First-principles data

crystal  symmetry  system  theory  remark  result
NiRh2S4  I4_1/amd, No. 141  P_S center, 1 out of 16  GGA-PBEsol  -  density of states within about 0.4 eV of the Fermi energy 0.510 states/eV per atom
CoPt2Cu  P4/mmm  (110) surface, 5.7 Å film  GGA-PBEsol  -  specific surface energy 2.4 J/m²
TaV2Ru  F-43m  -  r2SCAN meta-GGA  -  enthalpy of formation -0.3 eV per atom
RbPt2Se2S  C2/m, No. 12  -  PET-OMat-S+D3(BJ) (machine-learned potential)  -  isotropic aggregate V_S 1.415 km/s; Debye temperature from elastic constants 160.7 K
La2Au3Zn6  P31m, No. 157  -  HSEsol  -  density of states within about 0.4 eV of the Fermi energy 0.499 states/eV per atom
Fe5Ni6Cu  Cmmm, No. 65  (010) face, 10.5 Å thick  GGA-PBEsol  -  net spin moment 1.5 μB/atom
CsRbCdHgSb2  P3m1, No. 156  neutral V_Rb center, 24-atom supercell, referenced to the pure elements  SevenNet-0 (machine-learned potential)  -  formation energy E_f 1.3 eV
AlB2-type MgB2  P6/mmm  -  optB86b-vdW  -  density of states within about 0.4 eV of the Fermi energy 0.218 states/eV per atom
Pd3NiGe4  Pm, No. 6  Sn_Ge center (next to 2 Ge, 2 Ni and 4 Pd), 1 out of 16  GGA-PBEsol  -  substitution energy E_sub 0.1 eV
ScAu  -  (110)-oriented film, about 14 Å thick, with manganese in place of the outermost scandium  GGA-PBEsol  -  avg. NN distance r_NN 2.794 Å; thickness between the outermost atoms 11.66 Å; substituent–host nearest-neighbor distance in the film 2.812 Å
Fe6PdNi5  Cmmm, No. 65  -  EAM (force field)  -  mean atomic volume 12 Å³ per atom
Ca2RuPt3Si4  P-4m2, No. 115  neutral Pt_Si center (site 2 of 3), 30-atom supercell, referenced to the pure elements  r2SCAN+SOC  doubtful: it includes the strain energy of another functional's geometry  formation energy E_f 0.9 eV